Task: estimate the LDA result for a 2D form of ZrTiSeS₃O₂ (biaxially strained in plane by +2%) (remark: doubtful).
Answer: ionization potential 5.6 eV

Task: estimate the r2SCAN result for a 2D form of PbSb₂Te₄.
Answer: ionization potential 5.3 eV

Task: estimate the PBEsol result for a 2D form of zirconium sulfide (ZrS₂) (biaxially strained in plane by +1.5%).
Answer: ionization potential 6.5 eV

Q: What does HSE06 give for a 2D form of Cd₂AsI (using the Cd₂AsBr cell parameters) (remark: doubtful)?
A: The ionization potential is 4.7 eV.

Task: estimate the HSE06@PBE result for a 2D form of Hf₂SSe₃.
Answer: ionization potential 6.2 eV

Task: estimate the PBE result for a 2D form of tungsten sulfide (WS₂).
Answer: ionization potential 5.7 eV

Task: estimate the PBE result for a sheet of GeSc2Te4.
Answer: ionization potential 5.3 eV

Q: What does HSE06@PBE give for a sheet of WMoO6 (+1.2% uniaxial strain along a shortest lattice vector) (remark: doubtful)?
A: The ionization potential is 9.2 eV.

Q: What does PBEsol give for a 2D form of platinum selenide (PtSe₂) (biaxially strained in plane by +0.75%)?
A: The ionization potential is 5.7 eV.

Q: What does LDA give for a 2D form of Mo₃Se₅S (remark: doubtful)?
A: The ionization potential is 5.8 eV.

Q: What does PBEsol give for a sheet of GeS2 (+0.8% biaxial strain in its plane)?
A: The ionization potential is 5.7 eV.

Task: estimate the rSCAN result for a sheet of Bi2S3.
Answer: ionization potential 6.7 eV

Task: estimate the PBE result for a 2D form of Hf₂TiS₃Se₃ (biaxially strained in plane by +3%) (remark: doubtful).
Answer: ionization potential 5.9 eV

Q: What does PBEsol give for a 2D form of indium selenide (InSe) (uniaxial strain εyy = +0.8%, y in-plane and ⊥ shortest lattice vector)?
A: The ionization potential is 6.0 eV.

Task: estimate the revPBE result for a sheet of MoSe2 (+2% biaxial strain in its plane).
Answer: ionization potential 5.3 eV

Q: What does PBE give for a 2D form of AgPb₄O₄Cl (biaxially strained in plane by -0.5%)?
A: The ionization potential is 5.7 eV.

Task: estimate the HSE06@PBE result for a 2D form of cadmium tin oxide (CdSn₃O₄) (remark: doubtful).
Answer: ionization potential 5.1 eV

Q: What does r2SCAN give for a 2D form of gold bromide (AuBr) (biaxially strained in plane by +2%)?
A: The ionization potential is 5.6 eV.

Task: estimate the PW91 result for a 2D form of BiInSeTe₂ (remark: doubtful).
Answer: ionization potential 4.9 eV

Task: estimate the MS2 result for a 2D form of cadmium iodide (CdI₂) (biaxially strained in plane by +1.6%).
Answer: ionization potential 6.7 eV

Task: estimate the PBEsol result for a 2D form of bismuth telluride (Bi₂Te₃) (biaxially strained in plane by +2%).
Answer: ionization potential 5.5 eV

Task: estimate the r2SCAN+SOC result for a 2D form of Zr₂S₂SeTe (biaxially strained in plane by +3%) (remark: doubtful).
Answer: ionization potential 5.5 eV

Q: What does PBE0@PBE give for a 2D form of Sb₂STe₂?
A: The ionization potential is 5.9 eV.

Task: estimate the PBEsol result for a sheet of GaTe.
Answer: ionization potential 5.4 eV

Task: estimate the PBEsol result for a sheet of MoSSe (+1% biaxial strain in its plane) (remark: doubtful).
Answer: ionization potential 5.3 eV

Q: What does PW91 give for a 2D form of tin selenide (SnSe)?
A: The ionization potential is 4.5 eV.

Q: What does r2SCAN give for a sheet of Hf2TiSe6 (+2% uniaxial strain along a shortest lattice vector, other dimensions held)?
A: The ionization potential is 5.8 eV.

Task: estimate the RPBE result for a 2D form of GeSb₂Se₂Te₂ (biaxially strained in plane by -1.5%) (remark: doubtful).
Answer: ionization potential 5.4 eV

Task: estimate the PBE result for a 2D form of CaH₄ZnO₄ (biaxially strained in plane by -0.5%).
Answer: ionization potential 4.3 eV

Task: estimate the PBEsol result for a sheet of InSbTe3 (remark: doubtful).
Answer: ionization potential 4.8 eV

Q: What does PBE give for a 2D form of vanadium sulfide (VS₂)?
A: The ionization potential is 6.0 eV.

Task: estimate the PBEsol result for a 2D form of hafnium zirconium selenide (HfZrSe₄) (uniaxial Δa/a0 = +1.5%, with a the shortest lattice vector).
Answer: ionization potential 5.5 eV